First-principles data

formula & space group & system & functional & remark & result & lab value \\
\hline
Ni3Si & Pm-3m & Bi substituting for Ni, 1 in 24 & MS-PBEl & doubtful: it includes the strain energy of another functional's geometry & energy of substitution 4.67 eV & - \\
GaAl2N2P(11-20) surface & #156 & 10.0 Å film & DFT-PBEsol & - & E_vac − E_CBM 4.31 eV & - \\
AgCuIn2S4(100) surface & #121 & 8.5 Å film & DFT-HSE06 & - & E_vac − E_CBM 5.14 eV & - \\
ferrous niobate & #12 & - & DFT-HSE06 & - & calculated electronic band gap 3.01 eV & FeNb2O6 (columbite, Pbcn): optical gap = 2.08 eV (Fe2+ to Nb5+ charge-transfer transition) \\
ordered ZrSb0.5P0.5(11-20) surface & #194 & 9.5 Å film & DFT-HSE06 & - & work function φ 4.11 eV & - \\
MnAu2Ag(100) surface & #119 & 8.0 Å film & DFT-HSE06 & - & calculated electronic band gap 0.00 eV & - \\
tritin tetraoxide & #14 & Cu substituting for Sn (6-fold site), 1 in 12 & r2SCAN+rVV10 & doubtful: the moment doesn't fit the electron count, so bands are partly filled on this k-mesh & total spin moment m_s of the cell 1.804 Bohr magnetons; maximum local spin moment 0.994 Bohr magnetons & - \\
Pd2InPb3 & #42 & - & DFT-PBEsol & - & DOS near E_F (about ±0.4 eV) 0.415 states/eV per atom; Hill-averaged shear modulus G_H 27.33 GPa; Hill-averaged Young's modulus 73.73 GPa; ω_max(Γ) of the simulation cell 164.9 cm^-1; formation energy referenced to the I4/mcm phases of PdIn2 and PdPb2 7.886 meV atom⁻¹; Poisson's ratio (Voigt–Reuss–Hill average) 0.349 & - \\
TiCoNi2Si2 & #11 & neutral Ti antisite on the Si site (7-fold site), 24-atom cell & HISS & - & DOS near E_F (about ±0.4 eV) 0.371 states/eV per atom & - \\
BaRh2Sb(10-10) surface & #166 & 7.8 Å film & r2SCAN+rVV10 & - & work function φ 3.18 eV & - \\
FeSb2O6 & #136 & neutral O vacancy (site 1 of 2), 36-atom cell & DFT-PBEsol & - & DOS near E_F (about ±0.4 eV) 0.251 states/eV per atom; electron spin polarization in an energy window around E_F -68.96 %; total spin moment m_s of the cell 17.15 Bohr magnetons; maximum local spin moment 3.624 Bohr magnetons & - \\
Al3AsSb2 & #186 & neutral interstitial Sb, 48-atom cell & rVV10 & doubtful: the moment doesn't fit the electron count, so bands are partly filled on this k-mesh & total spin moment m_s of the cell 0.580 Bohr magnetons; maximum local spin moment 0.037 Bohr magnetons & - \\
scheelite-type LiBiF4(101) surface & - & 14.3 Å film & DFT-HSE06 & - & E_vac − E_VBM 7.77 eV & - \\
RuSi4P4 & #1 & Pb substituting for Si (site 2 of 4), 1 in 16 & r2SCAN+rVV10 & - & energy of substitution 1.76 eV & - \\
YScCu & #107 & - & PET-OMat-S (machine-learned potential) & - & formation energy from the elements -0.13 eV/atom & - \\
Zr2PtSi2Ge & - & (100) film, about 8 Å thick (on the ordered crystal's own axes) & HSE12 & doubtful: this k-mesh is coarse for a metal & work function φ 4.13 eV & - \\
CaRh6As4 & #187 & Ge substituting for As (9-fold site), 1 in 12 & DFT-r2SCAN & - & DOS near E_F (about ±0.4 eV) 0.447 states/eV per atom & - \\
Pb3Ti2SnO9 & #25 & - & DFT-r2SCAN & - & lattice parameter a 3.967 Å; lattice constant b 11.83 Å; lattice constant c 4.193 Å & - \\
hexagonal trinickel nitride & - & Mg substituting for Ni, 1 in 18 & DFT-HSE06 & doubtful: it includes the strain energy of another functional's geometry & energy of substitution -0.94 eV & - \\
AlB2P2As & #36 & neutral B antisite on the As site, 72-atom cell, from the pure elements & SCAN+rVV10 & doubtful: it includes the strain energy of another functional's geometry & formation energy E_f 2.26 eV & - \\
TlGaO2 & #46 & - & DFT-HSE06 & - & calculated minimum direct band gap 3.466 eV & - \\
Ti4CuGa5(110) surface & #83 & 13.1 Å film & DFT-PBEsol & - & surface energy γ 2.20 J m⁻² & - \\
MgAu4Zn2Al & #166 & - & DFT-HSE06 & - & DOS near E_F (about ±0.2 eV) 0.205 states/eV per atom & - \\
La2PbI2 & #166 & neutral I antisite on the Pb site, 35-atom cell & rVV10 & - & calculated maximum gap around the Fermi energy 0.297 eV; calculated HOMO-LUMO energy gap ΔE_HL 0.000 eV & - \\